Simulation summary

DFT (PBEsol) predicts that Zr substituting for Nb (8-fold site) in Nb3Ru4In (R-3m) (1 in 12) has a ΔE_sub of -0.86 eV.
PET-OMAD-S (machine-learned potential) gives the point defect Ti_Zr in Zr₂Pd₉Zn intermetallic (#123) (substituted fraction x = 1/4) a ΔE_sub of 0.73 eV.
DFT (PBEsol) predicts that the point defect Y_Ta in 1T-tantalum disulphide (substituted fraction x = 1/9) (remark: doubtful: it includes the strain energy of another functional's geometry) has a ΔE_sub of -0.95 eV.
DFT (PBEsol) predicts that the point defect Bi_Te (site 6 of 6) in cadmium mercury zinc telluride (Cd₃Hg₂ZnTe₆) (#1) (substituted fraction x = 1/18) has a ΔE_sub of 1.69 eV.
TM predicts that the point defect Zn_Al in La₂PtAl₃ intermetallic (#166) (substituted fraction x = 1/12) (remark: doubtful: it includes the strain energy of another functional's geometry) has a ΔE_sub of 0.37 eV.
r2SCAN meta-GGA gives the point defect P_S in cesium palladium sulfide (Cs₂PdS₂) (#71) (substituted fraction x = 1/14) a ΔE_sub of 1.69 eV.
HSE06 hybrid DFT gives the point defect P_O (next to 2 Bi) in bismuth molybdenum oxide (Bi₆MoO₁₂) (#148) (substituted fraction x = 1/24) (remark: doubtful: the cells may differ in a second way, such as a distortion that only some of them made, so their differences needn't come from the stated change) a ΔE_sub of 4.73 eV.
optB88-vdW gives the point defect Ca_Mg in magnesium ruthenium iridium germanide (MgRuIrGe) (#216) (substituted fraction x = 1/8) (remark: doubtful: it includes the strain energy of another functional's geometry) a ΔE_sub of 0.57 eV.
MACE-MPA-0 (machine-learned potential) predicts that the point defect Co_Fe in zirconium iron nitride (Zr₃FeN) (#63) (substituted fraction x = 1/6) has a ΔE_sub of -0.34 eV.
MACE-MPA-0 (machine-learned potential) predicts that the point defect Cu_Mn in MoMnFeAl intermetallic (#99) (substituted fraction x = 1/8) has a ΔE_sub of 0.55 eV.
BEEF-vdW predicts that Sn substituting for Bi in LuBi2O4At (P4/mmm) (1 in 8) (remark: doubtful: it includes the strain energy of another functional's geometry) has a ΔE_sub of 0.49 eV.
WC predicts that the point defect Si_P in In₅P₂AsSb₂ (#8) (substituted fraction x = 1/6) (remark: doubtful: it includes the strain energy of another functional's geometry) has a ΔE_sub of 1.20 eV.
r²SCAN+D3(BJ) gives the point defect Nb_W in tantalum tungsten molybdenum sulfide (Ta₂WMoS₈) (#187) (substituted fraction x = 1/4) a ΔE_sub of -1.01 eV.
N12 predicts that the point defect Si_C (site 2 of 2) in zirconium niobium carbide (Zr₅NbC₆) (#12) (substituted fraction x = 1/18) has a ΔE_sub of 1.98 eV.
WC gives the point defect Rh_Si in zinc-blende SiGe (#216) (substituted fraction x = 1/16) (remark: doubtful: it includes the strain energy of another functional's geometry) a ΔE_sub of 1.18 eV.
r²SCAN-L predicts that the point defect Pt_Pd in lanthanum palladium phosphide (LaPdP) (#194) (substituted fraction x = 1/8) (remark: doubtful: it includes the strain energy of another functional's geometry) has a ΔE_sub of -0.28 eV.
HSE06 hybrid DFT gives the point defect Nb_Zr in zirconium palladium arsenide (ZrPdAs) (#157) (substituted fraction x = 1/9) a ΔE_sub of 1.45 eV.
HSE06 hybrid DFT gives the point defect Sc_Zr in zirconium tin sulfide (ZrSnS₄) (#4) (substituted fraction x = 1/4) (remark: doubtful: it includes the strain energy of another functional's geometry) a ΔE_sub of 1.06 eV.
HSE06 hybrid DFT gives the point defect Cr_Al in cobalt aluminum silicide (Co₂AlSi₂) (#164) (substituted fraction x = 1/6) (remark: doubtful) a ΔE_sub of 1.86 eV.
DFT (PBEsol) predicts that the point defect Al_Ni in strontium nickel copper antimonide (Sr₂NiCuSb₂) (#187) (substituted fraction x = 1/4) has a ΔE_sub of 0.00 eV.
HSE06 hybrid DFT predicts that the point defect Ti_Cr in WCr₂ intermetallic (#227) (substituted fraction x = 1/16) (remark: doubtful: it includes the strain energy of another functional's geometry) has a ΔE_sub of -0.96 eV.
mBEEF gives the point defect Ge_Ga in magnesium gallium tin arsenide (MgGa₂SnAs₄) (#121) (substituted fraction x = 1/8) (remark: doubtful: it includes the strain energy of another functional's geometry) a ΔE_sub of 1.31 eV.
r2SCAN meta-GGA gives the point defect Ag_Mg in Cd₃MgPo₄ (#121) (substituted fraction x = 1/4) a ΔE_sub of 2.12 eV.
DFT (PBEsol) gives the point defect Lu_Sn in Ta₃Sn intermetallic (#223) (substituted fraction x = 1/8) a ΔE_sub of 1.49 eV.